First-principles data

With PBE+D3(BJ), we obtain for a freestanding sheet of monoclinic TiIrBr$_6$ (C2) (layer count 1) a largest spin moment on one atom of 0.840 μB.
With DFT-PBEsol, we obtain for the (100) surface of CdHgZnTe3 (Imm2) (6.7 Å film) an ionization potential of 5.06 eV.
Calculations on the (110) surface of zinc-blende Si$_{0.5}$Ge$_{0.5}$ (film thickness: 7.9 Å, termination: H) with HSE06@PBE yield an ionization potential of 4.90 eV.
Calculations on the (11$\bar{2}$0) surface of trigonal ScCuTe$_2$ (P3m1) (6.4 Å thick) with DFT-r2SCAN yield a mean distance to the nearest neighbour of 2.635 Å, a distance between the film's outermost nuclei of 4.567 Å and a shortest distance between two atoms of 2.545 Å.
With DFT-HSE06, we obtain for a sheet of SnPtS4 (P2/m) (1 layer) an electron affinity of 4.61 eV.
With PW91, we obtain for the (111) surface of cubic PdRu$_3$ (Pm$\bar{3}$m) (17.5 Å thick) (remark: doubtful: it includes the strain energy of another functional's geometry) a surface energy of 1.97 J/m2.
With DFT-r2SCAN, we obtain for tetragonal CsTl$_3$Sn$_2$Cl$_{12}$ (P$\bar{4}$m2) a volume of 28.9 Å³/atom.
Calculations on trigonal ordered Si$_3$Sn$_{1.5}$Ge$_{0.5}$C (P3) with PET-MAD-S 1.6 (machine-learned potential) yield a volume of 19.2 Å³/atom.
Calculations on the (11$\bar{2}$0) surface of trigonal Hg$_2$ZnS$_2$Se (P3m1) (8.3 Å thick) with DFT (LDA) (remark: doubtful: it includes the strain energy of another functional's geometry) yield a surface energy of 0.36 J/m2.
With PBEsol+D3, we obtain for beta-indium monoselenide (remark: doubtful: the gap is so narrow that the bands may be inverted) an electron effective mass of 0.06 m_e. In experiments on InSe (phase not stated), the electron mass is 0.143 m_e.
With DFT (LDA), we obtain for the (001) surface of orthorhombic AuAl (Pnma) (9.4 Å thick) a work function of 4.53 eV.
With HSE06@PBE, we obtain for the (11$\bar{2}$0) surface of trigonal InGaAlAs$_3$ (P3m1) (8.3 Å thick) an ionization potential of 5.47 eV.
With SevenNet-0 (machine-learned potential), we obtain for Na4Ta3SbO12 (P-1) a transverse speed of sound in a polycrystal of 3.680 km/s and an elastic Debye temperature of 527.8 K.
With DFT-PBE, we obtain for the point defect $\mathrm{Si_{Ga}}$ in a sheet of gallium selenide (1 out of 18) (remark: doubtful) a work function of 3.81 eV.
With revTPSS, we obtain for the (001) surface of cubic strontium disilicide (9.7 Å thick) (remark: doubtful: it includes the strain energy of another functional's geometry) a surface energy of 0.91 J/m2.
With DFT-PBEsol, we obtain for a freestanding sheet of vanadium diselenide a work function of 5.14 eV.
Calculations on the (110) surface of tetragonal ScYN$_2$ (P4/mmm) (7.0 Å thick) with DFT-PBEsol yield an electron affinity of 3.13 eV.
With HSEsol, we obtain for the point defect $\mathrm{Br_{O}}$ (2-fold site) in glaserite-type K$_{1.5}$Na$_{0.5}$CrO$_4$ (x_Br = 12.5%) a calculated gap between filled and empty levels of 2.159 eV, a net spin moment of the cell of 1 μB and a largest spin moment on one atom of 0.902 μB.
With DFT-PBE, we obtain for the (110) surface of cubic HfW (Pm$\bar{3}$m) (9.3 Å thick) a work function of 4.42 eV.
Calculations on the (010) surface of YSc2In2N5 (Imm2) (4.6 Å film) with r²SCAN+rVV10 yield a surface energy of 1.23 J/m2.
Calculations on a freestanding sheet of monoclinic ordered BiBr$_{1.5}$I$_{1.5}$ (Cm) (layer count 1) with DFT (LDA) yield a calculated band gap of 2.53 eV.
With rSCAN, we obtain for a freestanding sheet of ordered Sn$_{0.75}$Ge$_{0.25}$S (remark: doubtful: it relaxed to a cell whose proportions differ from the given one's by over 8%) an electron affinity of 3.31 eV.
With MACE-MPA-0 (machine-learned potential), we obtain for orthorhombic ordered Zn$_{0.75}$Cd$_{0.25}$S$_{0.25}$Se$_{0.25}$Te$_{0.5}$ (Pmm2) a volume of 27.3 Å³/atom.
With DFT-r2SCAN, we obtain for the point defect $\mathrm{V_{N}}^{0}$ (next to 5 Hf and 1 Zr) in tetragonal ordered Hf$_{0.75}$Zr$_{0.25}$N (P4/mmm) (32-atom simulation cell) a density of states within about 0.4 eV of the Fermi level of 0.297 states/eV per atom.
With PBE+D3(BJ), we obtain for monoclinic zirconium trisulfide (P2$_1$/m) a volume of 20.2 Å³/atom.
With DFT-PBE, we obtain for monoclinic ScGa$_2$Al$_3$N$_6$ (C2/m) a formation energy of -0.86 eV/atom.
With DFT (LDA), we obtain for the (111) surface of antifluorite Mg2Sn (Fm-3m) (7.9 Å film) (remark: doubtful: it includes the strain energy of another functional's geometry) a surface energy of 0.53 J/m2.
Calculations on the point defect $\mathrm{V_{Ge}}^{0}$ in orthorhombic PbGeO$_4$ (Pmn2$_1$) (24-atom simulation cell) with DFT (LDA) yield a net spin moment of the cell of 4.003 μB and a largest spin moment on one atom of 0.711 μB.
With DFT-PBE, we obtain for the point defect $\mathrm{As_{Si}}$ (next to 1 Mo, 5 Si and 4 W) in orthorhombic W$_2$MoSi$_6$ (Immm) (1 out of 18) a lattice constant a of 3.234 Å, a lattice constant b of 7.894 Å, a lattice constant c of 9.702 Å, a mean distance from the doped site to its 10 nearest neighbours of 2.666 Å and a change in volume per atom of 1.019 %.
With DFT-PBEsol, we obtain for the (11$\bar{2}$0) surface of hexagonal Cs$_2$GeCS (P$\bar{6}$m2) (7.1 Å thick) a surface energy of -0.32 J/m2.
Calculations on the point defect $\mathrm{Ga_{Si}}$ (site 1 of 8) in monoclinic Si$_8$C$_7$Ge (Pm) (1 out of 16) with PET-OMAD-S (machine-learned potential) yield a substitution energy of 0.75 eV.
Calculations on the point defect $\mathrm{V_{N}}^{0}$ (site 4 of 6) in monoclinic ordered Ga$_{0.5}$Al$_{0.5}$B$_2$N$_3$ (Cm) (36-atom simulation cell) with DFT (LDA) (remark: doubtful) yield a net spin moment of the cell of 0.480 μB and a largest spin moment on one atom of 0.083 μB.